Relaxed structures from a DFT study of Cu on Al's site in InAl3P4 (P-43m)

They can include metastable forms and reference structures, such as a clean host or a free molecule. Learned potentials proposed many of the starting structures, and made any amorphous part.

A periodic cell (Al17CuIn6P24, net moment 2 μB), relaxed in HSE06:
48
Lattice="-5.5794 -5.5794 5.5794 -5.5794 5.5794 5.5794 -5.5794 0 -11.1589" pbc="T T T"
P -7.048 -1.437 -9.685
P -7.095 1.526 -7.089
P -9.709 -1.464 -7.007
In -5.568 0.072 -5.655
Al -8.332 -2.791 -5.579
Al -8.409 2.791 -5.576
In -11.17 -5.509 -5.506
In -11.183 -0.07 -5.514
P -6.993 -1.42 -4.171
P -9.649 -4.054 -4.063
P -9.723 1.436 -4.118
P -12.671 -1.518 -4.041
Cu -11.162 -2.814 -2.794
Al -8.341 -0.002 -2.816
Al -2.79 0.001 -2.789
Al -11.16 2.796 -2.79
P -6.998 -4.128 -1.465
P -9.651 -1.522 -1.537
P -4.121 -1.464 -1.462
P -12.599 1.44 -1.462
P -7.03 1.458 -1.467
P -9.692 4.141 -1.473
In -11.138 -0.069 -0.071
Al -8.338 -2.798 -0.02
In -5.589 -0.009 -0.008
Al -8.371 2.79 -0.012
P -9.688 -4.116 1.438
P -12.609 -1.462 1.43
P -9.703 1.423 1.418
P -7.035 -1.46 1.459
P -4.164 1.454 1.466
P -7.04 4.117 1.462
Al -11.155 -2.794 2.771
Al -5.587 -2.79 2.807
Al -13.913 0.009 2.779
Al -8.372 -0.005 2.789
Al -2.827 0.011 2.8
Al -11.144 2.789 2.754
Al -5.601 2.79 2.826
P -7.052 -4.113 4.143
P -9.707 -1.463 4.118
P -7.042 1.423 4.162
P -4.168 4.158 4.169
Al -8.402 -2.794 5.601
In -11.148 -0.009 5.586
Al -8.37 2.792 5.593
P -9.712 1.462 7.047
Al -8.4 0 8.393

A periodic cell (Al17CuIn6P24, charge -2), relaxed in HSE06:
48
Lattice="-5.5794 -5.5794 5.5794 -5.5794 5.5794 5.5794 -5.5794 0 -11.1589" pbc="T T T"
P -7.034 -1.436 -9.696
Al -8.357 0.015 -8.306
P -7.02 1.487 -7.076
P -9.707 -1.472 -7.008
In -5.646 0.02 -5.614
Al -8.356 2.727 -5.611
Al -8.386 -2.853 -5.546
In -11.199 -0.042 -5.536
P -9.723 -4.092 -4.081
P -12.602 -1.492 -4.087
P -7.044 -1.464 -4.113
P -9.71 1.441 -4.115
Cu -11.163 -2.795 -2.793
Al -5.598 -2.789 -2.785
Al -2.791 0.016 -2.79
Al -11.159 2.782 -2.789
Al -8.396 -0.027 -2.746
P -7.053 -4.127 -1.455
P -9.717 -1.495 -1.495
P -4.126 -1.45 -1.452
P -12.609 1.443 -1.464
P -7.027 1.472 -1.459
P -9.706 4.144 -1.46
Al -8.395 -2.739 -0.026
In -16.673 0.02 0.033
In -11.119 -0.043 -0.048
In -5.584 0.012 0.01
Al -8.384 2.799 -0.008
P -9.703 -4.135 1.43
P -12.612 -1.471 1.428
P -7.03 -1.453 1.473
P -9.718 1.464 1.456
P -4.112 1.454 1.457
P -7.036 4.13 1.451
Al -13.964 0.015 2.724
Al -11.156 -2.789 2.759
Al -5.584 -2.789 2.82
Al -8.372 0.019 2.79
Al -5.567 2.792 2.787
P -7.038 -4.135 4.149
P -9.71 -1.455 4.109
P -7.027 1.465 4.124
P -4.117 4.115 4.114
Al -8.346 -2.741 5.607
In -11.157 0.012 5.568
Al -8.358 2.8 5.59
P -9.713 1.471 7.039
Al -8.344 -0.026 8.327

A periodic cell (Al17CuIn6P24, charge -1, net moment 1 μB), relaxed in HSE06 with forces of up to 0.10 eV/Å left:
48
Lattice="-5.5794 -5.5794 5.5794 -5.5794 5.5794 5.5794 -5.5794 0 -11.1589" pbc="T T T"
P -7.029 -1.427 -9.694
Al -8.354 0.054 -8.348
P -9.678 -1.445 -7.035
P -7.056 1.547 -7.039
Al -8.34 -2.814 -5.597
In -5.6 0.061 -5.623
Al -8.401 2.771 -5.559
In -11.135 -5.521 -5.546
In -11.181 -0.072 -5.536
P -7.014 -1.441 -4.153
P -9.689 -4.04 -4.126
P -9.725 1.423 -4.103
Cu -11.159 -2.8 -2.79
Al -8.393 -0.058 -2.772
Al -2.792 0 -2.791
Al -11.164 2.786 -2.79
Al -5.61 2.791 -2.801
P -9.689 -1.543 -1.452
P -4.126 -1.46 -1.454
P -12.597 1.421 -1.474
P -7.057 1.443 -1.462
P -9.71 4.15 -1.471
P -7.015 -4.114 -1.449
Al -8.354 -2.782 0.017
In -11.134 -0.064 -0.037
In -5.591 -0.001 -0.001
Al -8.381 2.804 -0.014
P -9.706 1.446 1.434
P -4.145 1.46 1.449
P -9.707 -4.119 1.467
P -7.023 -1.455 1.479
P -12.642 -1.443 1.459
P -7.034 4.12 1.457
Al -5.558 -2.787 2.803
Al -8.37 0.012 2.793
Al -13.966 0.059 2.766
Al -11.156 2.793 2.769
Al -5.585 2.787 2.809
P -7.04 -4.12 4.115
P -9.72 -1.458 4.102
P -4.149 4.131 4.149
P -7.031 1.442 4.154
Al -8.389 -2.783 5.565
In -11.152 -0.001 5.578
Al -8.362 2.8 5.598
P -7.056 -1.55 7.044
P -9.69 1.443 7.045
Al -8.352 -0.056 8.354

A periodic cell (Al17CuIn6P24, charge +2, net moment 2 μB), relaxed in HSE06 with forces of up to 0.13 eV/Å left:
48
Lattice="-5.5794 -5.5794 5.5794 -5.5794 5.5794 5.5794 -5.5794 0 -11.1589" pbc="T T T"
P -7.043 -1.433 -9.684
P -7.123 1.595 -7.094
P -9.694 -1.449 -7.023
P -9.761 4.162 -6.976
In -5.53 0.096 -5.663
Al -8.303 -2.763 -5.624
In -11.2 -5.496 -5.515
In -11.165 -0.093 -5.515
Al -8.438 2.837 -5.536
P -6.995 -1.404 -4.19
P -9.643 -3.996 -4.079
P -9.729 1.42 -4.109
Cu -11.156 -2.804 -2.787
Al -8.341 -0.016 -2.823
Al -2.788 -0.01 -2.791
Al -11.158 2.801 -2.791
Al -5.588 2.781 -2.8
Al -13.983 -0.022 -2.74
P -6.99 -4.102 -1.467
P -9.643 -1.582 -1.515
P -4.11 -1.47 -1.462
P -12.584 1.425 -1.474
P -7.047 1.454 -1.466
P -9.694 4.149 -1.48
In -11.142 -0.073 -0.051
Al -8.303 -2.82 0.034
In -5.591 -0.025 -0.03
Al -8.373 2.79 -0.011
P -12.615 -1.447 1.449
P -9.691 1.415 1.415
P -9.691 -4.111 1.456
P -7.012 -1.449 1.47
P -4.182 1.473 1.463
P -7.046 4.111 1.462
Al -11.132 2.797 2.738
Al -5.569 -2.795 2.798
Al -13.915 0.026 2.805
Al -8.372 -0.017 2.789
Al -2.827 0.024 2.753
Al -5.62 2.787 2.842
P -7.044 -4.11 4.122
P -9.724 -1.453 4.113
P -7.049 1.397 4.181
Al -8.438 -2.833 5.545
In -11.15 -0.017 5.602
Al -8.368 2.786 5.595
P -7.118 -1.6 7.118
P -9.69 1.448 7.051

A periodic cell (Al17CuIn6P24, charge +2), relaxed in HSE06:
48
Lattice="-5.5794 -5.5794 5.5794 -5.5794 5.5794 5.5794 -5.5794 0 -11.1589" pbc="T T T"
P -7.059 -1.43 -9.666
P -7.164 1.589 -7.127
P -9.712 -1.463 -7.008
In -5.509 0.11 -5.697
Al -8.285 -2.745 -5.609
In -11.232 -5.468 -5.465
In -11.167 -0.107 -5.491
Al -8.454 2.842 -5.547
P -6.964 -1.381 -4.209
P -9.738 1.429 -4.123
P -9.583 -3.99 -4.022
P -12.731 -1.565 -3.978
Al -8.304 0.027 -2.865
Cu -11.164 -2.824 -2.791
Al -2.79 -0.009 -2.787
Al -11.157 2.808 -2.791
Al -5.567 2.777 -2.795
Al -14.015 0.028 -2.713
P -9.589 -1.569 -1.595
P -6.951 -4.134 -1.468
P -4.114 -1.476 -1.471
P -12.58 1.436 -1.459
P -7.041 1.458 -1.476
P -9.677 4.148 -1.492
In -11.154 -0.109 -0.097
Al -8.284 -2.844 -0.016
In -5.596 -0.016 -0.034
Al -8.372 2.785 -0.014
P -9.679 -4.1 1.43
P -12.602 -1.463 1.432
P -7.024 -1.46 1.44
P -9.691 1.383 1.398
P -4.217 1.449 1.469
P -7.049 4.109 1.467
Al -11.124 2.79 2.728
Al -5.589 -2.799 2.793
Al -13.865 0.008 2.816
Al -8.372 -0.044 2.789
Al -2.873 0.012 2.757
Al -5.632 2.788 2.851
P -7.058 -4.094 4.15
P -9.714 -1.464 4.139
P -7.058 1.38 4.187
P -4.204 4.194 4.205
Al -8.456 -2.842 5.599
In -11.141 -0.016 5.608
Al -8.37 2.788 5.596
P -9.699 1.458 7.055

A periodic cell (Al17CuIn6P24, charge +4), relaxed in HSE06 with forces of up to 0.16 eV/Å left:
48
Lattice="-5.5794 -5.5794 5.5794 -5.5794 5.5794 5.5794 -5.5794 0 -11.1589" pbc="T T T"
P -7.06 -1.407 -9.629
P -7.156 1.601 -7.098
P -9.709 -1.396 -7.017
P -9.818 4.224 -6.909
In -5.49 0.208 -5.814
Al -8.226 -2.686 -5.74
Al -8.479 2.829 -5.568
In -11.212 -0.11 -5.489
P -6.864 -1.341 -4.35
P -9.462 -3.922 -4.115
P -9.737 1.388 -4.128
P -4.188 1.403 -4.043
Al -8.236 -0.034 -3.011
Cu -11.303 -2.911 -2.916
Al -5.498 -2.622 -2.881
Al -11.114 2.82 -2.827
Al -14.018 -0.033 -2.716
Al -2.816 -0.018 -2.701
Al -5.648 2.739 -2.736
P -9.099 -2.508 -2.311
P -7.345 -3.726 -1.662
P -12.564 1.435 -1.558
P -7.121 1.369 -1.464
P -9.673 4.16 -1.506
P -4.133 -1.449 -1.377
In -5.609 0.018 0.008
Al -8.39 2.791 -0.043
In -0.141 0.122 0.091
In -11.385 0.222 0.22
Al -8.135 -3.014 0.446
P -12.606 -1.521 1.442
P -9.672 1.473 1.47
P -4.239 1.503 1.475
P -7.127 4.09 1.512
P -7.013 -1.365 1.56
Al -13.924 -0.052 2.734
Al -2.879 0.068 2.752
Al -5.586 -2.753 2.871
Al -8.405 0.03 2.872
Al -5.643 2.789 2.903
P -7.095 -4.057 4.149
P -9.793 -1.441 4.105
P -7.072 1.414 4.24
Al -8.485 -2.802 5.589
Al -8.365 2.809 5.637
In -10.989 -0.21 5.873
P -7.177 -1.573 7.136
P -9.715 1.501 7.106

A periodic cell (Al17CuIn6P24, charge +3, net moment 1 μB), relaxed in HSE06 with forces of up to 0.16 eV/Å left:
48
Lattice="-5.5794 -5.5794 5.5794 -5.5794 5.5794 5.5794 -5.5794 0 -11.1589" pbc="T T T"
P -7.055 -1.423 -9.636
P -7.16 1.546 -7.084
In -5.499 0.177 -5.796
Al -8.275 -2.688 -5.689
Al -8.472 2.785 -5.573
In -11.223 -0.064 -5.509
P -6.845 -1.369 -4.36
P -9.717 1.373 -4.102
P -9.512 -3.938 -4.041
P -12.698 -1.515 -4.037
P -4.189 1.391 -4.032
Al -8.232 -0.104 -2.991
Cu -11.293 -2.936 -2.898
Al -5.479 -2.624 -2.896
Al -11.113 2.804 -2.821
Al -2.803 -0.009 -2.706
Al -5.641 2.741 -2.739
P -9.081 -2.432 -2.142
P -7.277 -3.743 -1.68
P -7.111 1.361 -1.478
P -12.6 1.459 -1.537
P -9.665 4.147 -1.502
P -4.124 -1.439 -1.385
P -15.375 -1.352 -1.334
Al -8.375 2.784 -0.054
In -5.602 0.025 0.021
In -11.394 0.218 0.209
Al -8.301 -2.947 0.314
P -12.618 -1.525 1.444
P -7.058 -1.399 1.506
P -9.662 1.466 1.452
P -4.21 1.5 1.489
P -7.116 4.104 1.492
Al -5.617 -2.764 2.844
Al -13.914 -0.044 2.758
Al -2.872 0.035 2.788
Al -8.394 0.022 2.851
Al -5.625 2.811 2.884
P -9.786 -1.436 4.11
P -4.168 -1.422 4.141
P -7.098 -4.056 4.161
P -7.065 1.438 4.195
Al -8.453 -2.766 5.625
Al -8.358 2.808 5.62
In -5.705 -5.452 5.684
In -11.026 -0.145 5.826
P -9.714 1.516 7.096
Al -8.424 -0.029 8.412

A periodic cell (Al17CuIn6P24, charge +1, net moment 3 μB), relaxed in HSE06:
48
Lattice="-5.5794 -5.5794 5.5794 -5.5794 5.5794 5.5794 -5.5794 0 -11.1589" pbc="T T T"
P -7.06 1.5 -7.074
P -9.726 4.147 -7.002
Al -8.356 -2.767 -5.584
In -5.55 0.038 -5.62
Al -8.384 2.812 -5.573
In -11.188 -5.539 -5.54
In -11.169 -0.033 -5.549
P -7.017 -1.431 -4.155
P -9.688 -4.069 -4.074
P -12.637 -1.505 -4.063
P -9.715 1.448 -4.13
Cu -11.164 -2.797 -2.786
Al -13.967 0.006 -2.756
Al -8.352 0.01 -2.824
Al -2.79 -0.006 -2.79
Al -11.161 2.794 -2.789
Al -5.577 2.786 -2.794
P -7.009 -4.12 -1.464
P -9.68 -1.511 -1.522
P -4.122 -1.463 -1.461
P -7.036 1.454 -1.46
P -9.695 4.126 -1.464
P -12.609 1.451 -1.449
Al -8.35 -2.813 -0.004
In -11.15 -0.035 -0.038
In -5.585 -0.014 -0.011
Al -8.366 2.786 -0.003
P -12.607 -1.451 1.446
P -9.696 1.43 1.432
P -9.696 -4.119 1.453
P -7.038 -1.459 1.453
P -1.465 -1.451 1.465
P -4.154 1.462 1.465
P -7.038 4.119 1.46
Al -5.584 -2.795 2.792
Al -13.932 0.003 2.806
Al -8.37 -0.008 2.789
Al -2.811 0.003 2.773
Al -11.146 2.789 2.76
Al -5.599 2.792 2.819
P -7.046 -4.117 4.127
P -9.702 -1.459 4.124
P -4.135 -1.454 4.135
P -7.047 1.432 4.148
Al -8.39 -2.811 5.584
In -11.152 -0.013 5.587
Al -8.375 2.786 5.584
P -9.705 1.452 7.04

A periodic cell (Al17CuIn6P24, charge +1, net moment 1 μB), relaxed in HSE06 with forces of up to 0.18 eV/Å left:
48
Lattice="-5.5794 -5.5794 5.5794 -5.5794 5.5794 5.5794 -5.5794 0 -11.1589" pbc="T T T"
P -7.046 -1.425 -9.684
P -7.162 1.59 -7.129
P -9.698 -1.465 -7.016
In -5.529 0.12 -5.692
Al -8.305 -2.782 -5.606
In -11.194 -5.482 -5.506
In -11.153 -0.125 -5.476
Al -8.445 2.829 -5.549
P -6.986 -1.387 -4.199
P -9.628 -4.031 -4.093
P -9.735 1.43 -4.108
P -12.714 -1.6 -3.991
Cu -11.123 -2.824 -2.769
Al -8.332 0.007 -2.818
Al -2.789 -0.01 -2.8
Al -11.17 2.802 -2.787
Al -5.587 2.785 -2.802
Al -13.997 -0.006 -2.722
P -6.973 -4.11 -1.469
P -9.627 -1.523 -1.522
P -4.108 -1.47 -1.46
P -12.586 1.428 -1.461
P -7.042 1.462 -1.466
P -9.693 4.161 -1.497
In -11.134 -0.074 -0.062
Al -8.309 -2.804 -0.01
In -5.605 -0.024 -0.03
Al -8.377 2.802 -0.015
P -9.686 -4.099 1.44
P -12.613 -1.452 1.435
P -9.687 1.414 1.418
P -4.203 1.439 1.45
P -7.024 -1.46 1.46
P -7.032 4.106 1.464
Al -11.124 2.804 2.737
Al -5.587 -2.799 2.795
Al -13.896 0.038 2.784
Al -8.367 -0.022 2.795
Al -2.856 0.014 2.754
Al -5.607 2.776 2.84
P -7.062 -4.108 4.13
P -9.709 -1.467 4.126
P -7.031 1.38 4.198
P -4.197 4.167 4.193
Al -8.439 -2.843 5.585
In -11.148 -0.009 5.588
Al -8.361 2.786 5.6
P -9.694 1.446 7.052

A periodic cell (Al17CuIn6P24, charge +1, net moment 1 μB), relaxed in DD-RSH-CAM:
48
Lattice="-5.5794 -5.5794 5.5794 -5.5794 5.5794 5.5794 -5.5794 0 -11.1589" pbc="T T T"
P -7.049 -1.422 -9.674
P -7.171 1.584 -7.086
P -9.69 -1.462 -7.018
In -5.528 0.116 -5.682
Al -8.285 -2.772 -5.621
In -11.197 -5.472 -5.497
In -11.165 -0.11 -5.496
Al -8.458 2.833 -5.537
P -6.975 -1.397 -4.198
P -9.601 -4.009 -4.098
P -9.734 1.423 -4.103
Cu -11.158 -2.849 -2.784
Al -8.332 -0.011 -2.828
Al -2.788 -0.012 -2.793
Al -11.161 2.807 -2.791
Al -5.586 2.785 -2.803
Al -13.993 -0.013 -2.726
P -6.971 -4.114 -1.458
P -9.612 -1.549 -1.512
P -4.11 -1.473 -1.462
P -12.577 1.426 -1.475
P -7.046 1.455 -1.477
P -9.685 4.159 -1.498
In -11.137 -0.087 -0.065
Al -8.301 -2.815 0.008
In -5.606 -0.025 -0.027
Al -8.372 2.797 -0.022
P -12.621 -1.456 1.443
P -9.688 1.417 1.408
P -9.68 -4.102 1.453
P -7.026 -1.461 1.471
P -4.203 1.453 1.451
P -7.042 4.106 1.464
Al -11.124 2.794 2.741
Al -5.575 -2.793 2.799
Al -13.892 0.042 2.792
Al -8.372 -0.014 2.791
Al -2.855 0.03 2.761
Al -5.62 2.779 2.839
P -7.057 -4.104 4.123
P -9.709 -1.467 4.115
P -7.05 1.397 4.192
P -4.203 4.168 4.191
Al -8.443 -2.838 5.569
In -11.14 -0.016 5.595
Al -8.369 2.792 5.607
P -7.149 -1.576 7.121
P -9.691 1.445 7.061

A periodic cell (Al17CuIn6P24, net moment 2 μB), relaxed in DD-RSH-CAM:
48
Lattice="-5.5794 -5.5794 5.5794 -5.5794 5.5794 5.5794 -5.5794 0 -11.1589" pbc="T T T"
P -7.046 -1.443 -9.687
P -9.712 -1.481 -7.01
P -7.134 1.465 -7.049
Al -8.34 -2.812 -5.579
In -5.547 0.043 -5.635
Al -8.412 2.803 -5.571
In -11.156 -5.541 -5.534
In -11.158 -0.053 -5.526
P -7.014 -1.427 -4.158
P -9.651 -4.11 -4.113
P -9.714 1.443 -4.107
Cu -11.064 -2.795 -2.784
Al -8.339 0.009 -2.786
Al -2.788 0 -2.788
Al -11.166 2.792 -2.788
P -7.015 -4.122 -1.465
P -9.637 -1.467 -1.484
P -4.117 -1.464 -1.46
P -12.596 1.444 -1.46
P -7.019 1.474 -1.466
P -9.686 4.135 -1.484
Al -8.34 -2.773 -0.014
In -11.117 -0.036 -0.041
In -5.594 -0.014 -0.013
Al -8.369 2.794 -0.01
P -9.679 -4.116 1.438
P -12.597 -1.466 1.43
P -9.7 1.454 1.443
P -7.033 -1.454 1.469
P -4.168 1.447 1.46
P -7.042 4.12 1.46
Al -11.151 -2.793 2.764
Al -5.601 -2.791 2.807
Al -13.913 0.005 2.758
Al -8.375 0.001 2.789
Al -2.844 -0.014 2.783
Al -11.149 2.798 2.769
Al -5.604 2.781 2.812
P -7.052 -4.121 4.142
P -9.712 -1.457 4.111
P -4.169 4.131 4.144
P -7.048 1.427 4.162
Al -8.42 -2.81 5.578
In -11.156 -0.002 5.581
Al -8.371 2.795 5.599
P -9.718 1.467 7.05
P -7.142 -1.473 7.062
Al -8.414 0.013 8.404

A periodic cell (Al17CuIn6P24, charge -2), relaxed in DD-RSH-CAM:
48
Lattice="-5.5794 -5.5794 5.5794 -5.5794 5.5794 5.5794 -5.5794 0 -11.1589" pbc="T T T"
P -7.036 -1.445 -9.695
Al -8.364 0.007 -8.311
P -7.046 1.464 -7.06
P -9.707 -1.478 -7.012
In -5.631 0.02 -5.616
Al -8.361 2.733 -5.611
Al -8.38 -2.846 -5.546
In -11.192 -0.041 -5.535
P -9.695 -4.114 -4.097
P -7.033 -1.458 -4.116
P -9.707 1.45 -4.115
Cu -11.162 -2.795 -2.792
Al -5.591 -2.787 -2.789
Al -8.389 -0.021 -2.752
Al -2.792 0.014 -2.79
Al -11.163 2.776 -2.79
P -7.04 -4.127 -1.457
P -9.685 -1.478 -1.475
P -4.127 -1.45 -1.453
P -12.616 1.449 -1.462
P -7.028 1.472 -1.463
P -9.704 4.13 -1.466
Al -8.386 -2.748 -0.021
In -16.686 0.021 0.033
In -11.125 -0.042 -0.049
In -5.589 0.009 0.011
Al -8.377 2.802 -0.009
P -9.703 -4.128 1.442
P -12.614 -1.474 1.432
P -9.716 1.465 1.449
P -7.039 -1.455 1.477
P -4.12 1.451 1.459
P -7.033 4.132 1.454
Al -13.956 0.008 2.734
Al -11.158 -2.783 2.764
Al -5.587 -2.784 2.817
Al -8.37 0.027 2.791
Al -5.57 2.792 2.789
P -7.043 -4.129 4.14
P -9.701 -1.457 4.101
P -7.025 1.468 4.131
P -4.127 4.119 4.115
Al -8.356 -2.747 5.603
In -11.151 0.008 5.566
Al -8.364 2.801 5.591
P -9.717 1.472 7.044
P -7.053 -1.475 7.053
Al -8.353 -0.021 8.33

A periodic cell (Al17CuIn6P24, charge -1, net moment 1 μB), relaxed in DD-RSH-CAM:
48
Lattice="-5.5794 -5.5794 5.5794 -5.5794 5.5794 5.5794 -5.5794 0 -11.1589" pbc="T T T"
P -7.034 -1.433 -9.693
Al -8.37 0.023 -8.336
P -9.695 -1.461 -7.026
P -7.083 1.484 -7.009
In -11.12 -5.56 -5.561
Al -8.342 -2.815 -5.595
In -5.62 0.021 -5.6
Al -8.4 2.768 -5.56
P -9.665 -4.094 -4.147
P -7.033 -1.463 -4.118
P -9.721 1.431 -4.102
Cu -11.168 -2.794 -2.79
Al -5.587 -2.789 -2.779
Al -8.377 -0.025 -2.759
Al -2.791 0.002 -2.787
Al -11.156 2.792 -2.79
P -12.594 1.437 -1.476
P -7.032 1.468 -1.465
P -9.704 4.146 -1.462
P -7.045 -4.125 -1.448
P -9.66 -1.49 -1.431
P -4.12 -1.457 -1.448
Al -8.352 -2.769 0.024
In -11.13 -0.035 -0.024
In -5.587 0.004 0
Al -8.384 2.792 -0.011
P -9.698 -4.138 1.445
P -12.619 -1.46 1.447
P -7.045 4.126 1.446
P -7.016 -1.451 1.487
P -9.717 1.464 1.457
P -4.127 1.457 1.451
Al -11.161 -2.792 2.762
Al -5.574 -2.793 2.817
Al -13.953 0.021 2.752
Al -8.373 0.016 2.788
Al -5.585 2.79 2.783
P -7.039 -4.137 4.135
P -9.721 -1.452 4.097
P -7.033 1.46 4.127
P -4.132 4.113 4.117
Al -8.389 -2.775 5.559
In -11.154 0.006 5.576
In -5.608 -0.036 5.6
Al -8.359 2.796 5.594
P -7.084 -1.485 7.009
P -9.705 1.464 7.046
Al -8.362 -0.024 8.346

A periodic cell (Al17CuIn6P24, charge +2, net moment 2 μB), relaxed in DD-RSH-CAM with forces of up to 0.14 eV/Å left:
48
Lattice="-5.5794 -5.5794 5.5794 -5.5794 5.5794 5.5794 -5.5794 0 -11.1589" pbc="T T T"
P -7.049 -1.433 -9.682
P -7.18 1.578 -7.127
P -9.696 -1.471 -7.007
In -5.516 0.119 -5.69
Al -8.291 -2.772 -5.612
Al -8.45 2.841 -5.551
In -11.201 -5.485 -5.502
In -11.157 -0.112 -5.485
P -6.984 -1.384 -4.2
P -9.6 -4.035 -4.088
P -9.724 1.429 -4.105
Cu -11.144 -2.808 -2.783
Al -8.321 0.004 -2.821
Al -2.788 -0.013 -2.794
Al -11.162 2.803 -2.793
Al -5.578 2.784 -2.805
Al -14.008 -0.01 -2.717
P -6.99 -4.097 -1.471
P -9.604 -1.537 -1.512
P -4.104 -1.473 -1.464
P -12.58 1.43 -1.475
P -7.037 1.474 -1.469
P -9.687 4.149 -1.496
In -11.129 -0.07 -0.056
Al -8.302 -2.805 0.027
In -5.607 -0.04 -0.04
Al -8.372 2.798 -0.013
P -12.603 -1.468 1.431
P -9.684 1.427 1.417
P -9.679 -4.103 1.453
P -7.019 -1.451 1.481
P -4.198 1.461 1.453
P -7.043 4.106 1.47
Al -2.865 -0.005 2.741
Al -11.129 2.803 2.732
Al -5.58 -2.793 2.804
Al -13.887 0.005 2.79
Al -8.371 -0.01 2.793
Al -5.621 2.775 2.848
P -7.055 -4.109 4.122
P -9.711 -1.456 4.111
P -7.048 1.39 4.2
P -4.205 4.168 4.19
Al -8.446 -2.842 5.551
In -11.146 -0.024 5.602
Al -8.37 2.784 5.602
P -7.169 -1.593 7.147
P -9.699 1.455 7.058

A periodic cell (Al17CuIn6P24, charge +2), relaxed in DD-RSH-CAM:
48
Lattice="-5.5794 -5.5794 5.5794 -5.5794 5.5794 5.5794 -5.5794 0 -11.1589" pbc="T T T"
P -7.064 -1.431 -9.664
P -7.183 1.585 -7.121
P -9.708 -1.464 -7.007
In -5.509 0.116 -5.702
Al -8.277 -2.748 -5.616
In -11.234 -5.46 -5.46
In -11.173 -0.113 -5.486
Al -8.461 2.841 -5.545
P -6.965 -1.382 -4.213
P -9.74 1.428 -4.119
P -9.559 -4.007 -4.045
Al -8.298 0.031 -2.869
Cu -11.155 -2.82 -2.786
Al -2.793 -0.013 -2.788
Al -11.155 2.812 -2.794
Al -14.019 0.027 -2.707
P -9.557 -1.549 -1.573
P -6.953 -4.13 -1.47
P -4.117 -1.48 -1.474
P -12.574 1.437 -1.467
P -7.038 1.465 -1.48
P -9.673 4.148 -1.496
In -11.148 -0.111 -0.099
Al -8.279 -2.845 -0.009
In -5.603 -0.02 -0.032
Al -8.368 2.79 -0.019
P -9.675 -4.098 1.435
P -12.603 -1.468 1.43
P -9.682 1.392 1.399
P -7.026 -1.466 1.452
P -4.222 1.451 1.468
P -7.049 4.107 1.471
Al -11.127 2.79 2.725
Al -11.143 -2.799 2.78
Al -5.587 -2.8 2.801
Al -13.859 0.006 2.813
Al -8.372 -0.042 2.791
Al -2.88 0.012 2.756
Al -5.637 2.783 2.854
P -7.064 -4.094 4.142
P -9.709 -1.469 4.133
P -7.069 1.384 4.193
P -4.21 4.189 4.203
Al -8.459 -2.846 5.595
In -11.14 -0.018 5.604
Al -8.378 2.791 5.602
P -9.701 1.456 7.061
P -7.175 -1.563 7.174

A periodic cell (Al17CuIn6P24, charge +4), relaxed in DD-RSH-CAM with forces of up to 0.20 eV/Å left:
48
Lattice="-5.5794 -5.5794 5.5794 -5.5794 5.5794 5.5794 -5.5794 0 -11.1589" pbc="T T T"
P -7.061 -1.409 -9.628
P -7.201 1.597 -7.1
P -9.712 -1.406 -7.018
P -9.825 4.236 -6.908
In -5.486 0.217 -5.828
Al -8.219 -2.687 -5.738
Al -8.497 2.836 -5.563
In -11.211 -0.115 -5.482
P -6.854 -1.343 -4.355
P -9.434 -3.925 -4.1
P -9.729 1.382 -4.116
P -4.188 1.399 -4.035
Al -8.226 -0.045 -3.007
Cu -11.303 -2.915 -2.911
Al -5.485 -2.617 -2.883
Al -11.111 2.82 -2.83
Al -2.809 -0.018 -2.704
Al -5.648 2.737 -2.737
P -9.065 -2.507 -2.28
P -7.305 -3.738 -1.656
P -12.56 1.44 -1.562
P -7.122 1.373 -1.467
P -9.667 4.153 -1.509
P -4.119 -1.448 -1.377
In -5.613 0.013 0.007
Al -8.387 2.792 -0.042
In -11.373 0.202 0.207
Al -8.152 -3.014 0.431
P -12.612 -1.531 1.445
P -9.67 1.476 1.465
P -4.244 1.506 1.474
P -7.125 4.085 1.514
P -7.026 -1.371 1.559
Al -13.907 -0.054 2.746
Al -2.895 0.058 2.742
Al -5.592 -2.756 2.863
Al -8.41 0.031 2.866
Al -5.641 2.791 2.908
P -7.099 -4.05 4.146
P -9.797 -1.437 4.1
P -7.074 1.409 4.236
Al -8.497 -2.802 5.584
Al -8.36 2.807 5.636
In -5.717 -5.437 5.685
In -11.012 -0.184 5.854
P -7.211 -1.567 7.139
P -9.713 1.508 7.104
Al -8.448 -0.019 8.447

A periodic cell (Al17CuIn6P24, charge +3, net moment 1 μB), relaxed in DD-RSH-CAM with forces of up to 0.20 eV/Å left:
48
Lattice="-5.5794 -5.5794 5.5794 -5.5794 5.5794 5.5794 -5.5794 0 -11.1589" pbc="T T T"
P -7.06 -1.418 -9.608
P -7.204 1.494 -7.026
In -5.493 0.169 -5.797
Al -8.249 -2.675 -5.697
Al -8.484 2.772 -5.553
P -6.808 -1.385 -4.356
P -9.718 1.365 -4.083
P -9.456 -3.893 -4.01
P -4.176 1.385 -4.032
Al -8.208 -0.119 -3.008
Cu -11.508 -2.927 -2.909
Al -5.452 -2.632 -2.889
Al -5.638 2.74 -2.756
Al -11.107 2.8 -2.816
Al -2.797 -0.013 -2.701
P -9.031 -2.504 -2.202
P -7.244 -3.752 -1.659
P -7.105 1.358 -1.49
P -12.594 1.462 -1.539
P -9.653 4.147 -1.511
P -4.11 -1.438 -1.378
P -15.364 -1.351 -1.33
Al -8.364 2.785 -0.065
In -5.598 0.029 0.02
In -0.13 0.108 0.107
In -11.378 0.211 0.196
Al -8.236 -2.991 0.349
P -12.61 -1.528 1.431
P -9.649 1.468 1.439
P -7.053 -1.389 1.518
P -4.207 1.503 1.496
P -7.113 4.11 1.486
Al -13.891 -0.051 2.76
Al -8.395 0.032 2.849
Al -2.897 0.023 2.821
Al -5.628 -2.761 2.857
Al -5.629 2.821 2.88
P -9.799 -1.432 4.087
P -7.102 -4.056 4.175
P -4.183 -1.439 4.154
P -7.072 1.463 4.183
Al -8.479 -2.754 5.607
In -5.654 -0.035 5.633
Al -8.353 2.814 5.631
In -11.015 -0.147 5.822
P -7.187 -1.432 7.05
P -9.733 1.535 7.097
Al -8.442 0.002 8.41
